Calculated properties

## WZrTe₄ (Pmn2₁)
r²SCAN+D3(BJ)+SOC results
remark: doubtful: it includes the strain energy of another functional's geometry
ΔH_f: -0.4 eV/atom

## LiInTe2 (P3m1), neutral Te vacancy (next to 1 In and 3 Li), 36-atom cell
GGA-PBEsol results
computed largest E_g near the Fermi energy: 0.232 eV
computed highest occupied to lowest unoccupied eigenvalue gap: 0.232 eV
lab value: undoped LiInTe2 (tetragonal, I-42d): band gap 1.5 eV (direct)

## Ba4SiGe3O12 (P1)
r²SCAN0 results
remark: doubtful: it includes the strain energy of another functional's geometry
mixing energy relative to BaGeO₃ and BaSiO₃ in the P212121 structure: 2.401 meV atom⁻¹

## Cu₃Zn (R3̄m)
DFT-LDA results
ΔH_f: 0.0 eV/atom
lab value: Cu3Zn (phase not stated): formation enthalpy -30.1 kJ/mol (298 K)

## ordered W₀.₅Mo₀.₅GeSi (Amm2), neutral germanium vacancy (next to 2 Ge, 2 Mo, 3 Si and 3 W), 36-atom cell, from the pure elements
r²SCAN results
energy of formation: 1.8 eV

## PbSnSe₂ (112̄0) surface (R3̄m), 13.0 Å film
r²SCAN results
avg. NN distance r_NN: 2.800 Å
film thickness (nucleus to nucleus): 11.09 Å
minimum distance between any two atoms: 2.756 Å

## Al₂GeSiO₇ (010) surface (Cm), 3.9 Å film
HSE06@PBE results
valence band maximum below the vacuum level: 7.1 eV

## ordered Cs₁.₅Rb₁.₅OBr (Fmmm)
GGA-PBE results
average distance d_avg from Cs to the 2 nearest atoms: 2.943 Å